Compound	System	Functional	Remark	¹⁷O isotropic hyperfine coupling constant [MHz]	Principal ¹⁷O HFCC (smallest in magnitude) [MHz]	Intermediate-magnitude principal component of the oxygen-17 hyperfine interaction [MHz]	Principal value of A(¹⁷O) with the largest magnitude [MHz]
amorphous indium-gallium oxide (1:2 In:Ga)	O atom (neighbours In at 2.04 Å (which has 4 O), In at 2.11 Å (4 O), In at 2.24 Å (6 O); 3.38 Å from the defect) at an O vacancy holding one H (charge 0; as H on metal; the missing O was bonded to 1 In and 2 Ga; nearest metals Ga at 1.8 Å, In at 2.2 Å, Ga at 2.3 Å, Ga at 3.3 Å and Ga at 3.7 Å)	r2SCAN	not checked against measurements; a learned potential made the glass; this form is never the stable one in HSE06	-70.0	-51.0	-51.0	-108
amorphous mixed oxide of indium, gallium and zinc in the atomic proportions 3:1:1	O atom (neighbours Ga at 1.96 Å (which has 3 O), In at 2.15 Å (4 O), In at 2.23 Å (5 O), In at 2.35 Å (6 O); 2.56 Å from the defect) at an O vacancy with one H 2.4 Å away (charge 0; as H on metal; the missing O was bonded to 3 In and 1 Ga; the metals nearest to the vacant site are Ga at 1.6 Å, In at 2.3 Å, In at 2.5 Å, In at 3.6 Å and Ga at 3.8 Å)	LAK on r²SCAN geometries	not checked against measurements; a learned potential made the glass; it may ionize in a larger cell; this form is never the stable one in HSE06	-120	-109	-109	-143
amorphous gallium-zinc oxide (1:2 Ga:Zn)	O atom (neighbours Zn at 1.90 Å (which has 4 O), Zn at 1.96 Å (4 O), Zn at 1.96 Å (4 O); 5.65 Å from the defect) at an O vacancy holding one H (charge 0; as H on metal; the missing O was bonded to 2 Ga and 1 Zn; nearest metals Zn at 1.6 Å, Ga at 2.0 Å, Ga at 2.6 Å, Ga at 3.2 Å and Zn at 3.2 Å)	LAK on r²SCAN geometries	not checked against measurements; a learned potential made the glass; it may ionize in a larger cell; this form is never the stable one in HSE06	-50.2	-40.4	-40.7	-69.5
amorphous gallium-zinc oxide (2:1 Ga:Zn)	O atom (neighbours Ga at 1.87 Å (which has 4 O), Ga at 1.94 Å (3 O), Zn at 1.94 Å (3 O); 2.87 Å from the defect) at an O vacancy (charge +1; the missing O was bonded to 2 Ga and 1 Zn; nearest metals Ga at 1.9 Å, Zn at 2.5 Å, Zn at 2.9 Å, Ga at 3.2 Å and Ga at 3.5 Å)	HSE06 on r²SCAN geometries	not checked against measurements; a learned potential made the glass; this form is never the stable one in HSE06	-160	-148	-150	-182
amorphous In-Ga-Zn oxide (In:Ga:Zn = 4:2:3)	O atom (neighbours Ga at 1.93 Å (which has 5 O), Zn at 1.94 Å (4 O), Ga at 2.03 Å (5 O), In at 2.29 Å (4 O); 3.26 Å from the defect) at an O vacancy holding one H (charge 0; as H on metal; the missing O was bonded to 3 In; nearest metals In at 2.1 Å, In at 2.2 Å, In at 2.3 Å, Ga at 3.0 Å and Zn at 3.4 Å)	LAK on r²SCAN geometries	not checked against measurements; a learned potential made the glass; it may ionize in a larger cell; this form is never the stable one in HSE06	-136	-125	-125	-158
amorphous InGaZnO4 (cooled at 270 K/ps)	O atom (neighbours Ga at 1.84 Å (which has 4 O), Ga at 1.91 Å (4 O), Zn at 2.00 Å (4 O); 3.77 Å from the defect) at an O vacancy holding one H (charge 0; as H on metal; the missing O was bonded to 1 In, 1 Ga and 1 Zn; nearest metals Ga at 1.3 Å, Zn at 2.2 Å, In at 2.3 Å, In at 3.1 Å and Ga at 3.5 Å)	LAK on r²SCAN geometries	not checked against measurements; a learned potential made the glass; it may ionize in a larger cell; this form is never the stable one in HSE06	-46.5	-40.3	-40.6	-58.8
amorphous Ga-Zn oxide (Ga:Zn = 1:1)	O atom (neighbours Ga at 1.84 Å (which has 3 O), Ga at 1.84 Å (4 O), Zn at 2.03 Å (4 O); 3.35 Å from the defect) at an O vacancy holding one H (charge 0; as H on metal; the missing O was bonded to 3 Ga; nearest metals Ga at 1.6 Å, Ga at 2.0 Å, Ga at 2.1 Å, Zn at 3.2 Å and Zn at 3.3 Å)	HSE06 on r²SCAN geometries	not checked against measurements; a learned potential made the glass; it may ionize in a larger cell; this form is never the stable one in HSE06	-67.4	-55.8	-55.9	-90.5
amorphous In-Ga oxide (In:Ga = 3:1)	O atom (neighbours Ga at 1.78 Å (which has 3 O), In at 2.07 Å (6 O), In at 2.22 Å (6 O); H at 2.26 Å; 1.92 Å from the defect) at an O vacancy with one H 3.9 Å away (charge 0; as H on metal; the missing O was bonded to 1 In and 2 Ga; the metals nearest to the vacant site are Ga at 1.4 Å, In at 2.2 Å, In at 2.5 Å, In at 2.6 Å and In at 3.6 Å)	LAK on r²SCAN geometries	not checked against measurements; a learned potential made the glass; this form is never the stable one in HSE06	-36.3	-17.7	-18.4	-72.7
amorphous mixed oxide of indium, gallium and zinc in the atomic proportions 2:3:1	O atom (neighbours Ga at 1.87 Å (which has 4 O), Ga at 1.90 Å (5 O), In at 2.16 Å (3 O); 2.65 Å from the defect) at an O vacancy with one H 2.3 Å away (charge 0; as H on metal; the missing O was bonded to 2 In and 1 Ga; the metals nearest to the vacant site are Ga at 1.7 Å, In at 1.8 Å, In at 2.5 Å, Ga at 2.9 Å and Zn at 3.1 Å)	LAK on r²SCAN geometries	not checked against measurements; a learned potential made the glass; this form is never the stable one in HSE06	-62.3	-55.5	-55.8	-75.6
amorphous Ga2O3	O atom (neighbours Ga at 1.79 Å (which has 4 O), Ga at 1.87 Å (5 O), Ga at 2.02 Å (4 O); 2.72 Å from the defect) at an O vacancy holding one H (charge 0; as H on metal; the missing O was bonded to 3 Ga; nearest metals Ga at 1.5 Å, Ga at 1.7 Å, Ga at 2.7 Å, Ga at 2.8 Å and Ga at 3.4 Å)	LAK on r²SCAN geometries	not checked against measurements; a learned potential made the glass; this form is never the stable one in HSE06	-52.7	-43.6	-43.8	-70.9
amorphous In-Zn oxide (In:Zn = 1:3)	O atom (neighbours Zn at 1.98 Å (which has 4 O), Zn at 2.05 Å (4 O), In at 2.09 Å (4 O), In at 2.25 Å (6 O); 1.72 Å from the defect) at an O vacancy holding one H (charge 0; as H on metal; the missing O was bonded to 2 In and 2 Zn; nearest metals In at 2.0 Å, Zn at 2.1 Å, Zn at 2.3 Å, In at 2.6 Å and Zn at 2.7 Å)	HSE06 on r²SCAN geometries	not checked against measurements; a learned potential made the glass; it may ionize in a larger cell; this form is never the stable one in HSE06	-70.3	-59.8	-60.1	-90.9
amorphous mixed oxide of indium, gallium and zinc in the atomic proportions 1:2:1	O atom (neighbours Ga at 1.84 Å (which has 3 O), Ga at 1.86 Å (4 O), Zn at 2.05 Å (5 O); 2.75 Å from the defect) at an O vacancy holding one H (charge 0; as H on metal; the missing O was bonded to 2 Ga and 1 Zn; nearest metals Ga at 1.7 Å, Ga at 1.9 Å, Zn at 2.6 Å, Ga at 3.0 Å and Ga at 3.2 Å)	r2SCAN	not checked against measurements; a learned potential made the glass; it may ionize in a larger cell; this form is never the stable one in HSE06	-39.9	-29.4	-29.8	-60.5
amorphous mixed oxide of indium, gallium and zinc in the atomic proportions 1:1:4	O atom (neighbours Ga at 1.87 Å (which has 3 O), Zn at 1.95 Å (4 O), Zn at 1.95 Å (4 O); 3.22 Å from the defect) at an O vacancy with one H 2.5 Å away (charge 0; as H on metal; the missing O was bonded to 1 In, 1 Ga and 2 Zn; the metals nearest to the vacant site are Ga at 1.8 Å, Zn at 2.1 Å, In at 2.4 Å, Zn at 2.5 Å and Ga at 3.3 Å)	r2SCAN	not checked against measurements; a learned potential made the glass; this form is never the stable one in HSE06	-48.0	-34.3	-34.6	-75.0
amorphous mixed oxide of indium, gallium and zinc in the atomic proportions 5:1:6	O atom (neighbours Zn at 2.15 Å (which has 4 O), In at 2.15 Å (6 O), In at 2.17 Å (5 O), In at 2.31 Å (3 O), Zn at 2.39 Å (5 O); 4.4 Å from the defect) at an O vacancy holding one H (charge 0; as H on metal; the missing O was bonded to 1 In, 1 Ga and 1 Zn; nearest metals Ga at 2.0 Å, In at 2.1 Å, Zn at 2.5 Å, Zn at 3.3 Å and Zn at 3.7 Å)	HSE06 on r²SCAN geometries	not checked against measurements; a learned potential made the glass; it may ionize in a larger cell; this form is never the stable one in HSE06	-49.6	-37.6	-37.9	-73.1
amorphous mixed oxide of indium, gallium and zinc in the atomic proportions 1:3:6	O atom (neighbours Ga at 1.90 Å (which has 3 O), Zn at 1.97 Å (4 O), Zn at 2.09 Å (5 O), Zn at 2.20 Å (4 O); 2.43 Å from the defect) at an O vacancy with one H 2.3 Å away (charge 0; as H on metal; the missing O was bonded to 1 Ga and 2 Zn; the metals nearest to the vacant site are Ga at 1.7 Å, Zn at 1.8 Å, Zn at 2.2 Å, Zn at 2.6 Å and Ga at 3.2 Å)	r2SCAN	not checked against measurements; a learned potential made the glass; this form is never the stable one in HSE06	-5.5	1.5	2.0	-19.9